RPBE ΔSCF on r2SCAN+rVV10 geometries run on uncovered (111) face of copper, surface Cu atom (bonded to 9 Cu, and to Si of the adsorbate; level with the adsorbate-free surface's top heavy atom; one of 2 alike) beside reacted SiH3(OH) (split into H3OSi (on Cu) and H (on Cu)), coverage = 1.14/nm2 (remark: its lab check passed, but had no case like this; other products may be lower) finished: core-level Cu 2p3/2 binding energy (from the Fermi level, calibrated to one measured line) = 932.86 eV, core-level Cu 2p3/2 binding-energy shift (relative to the substrate's own line) = 0.05 eV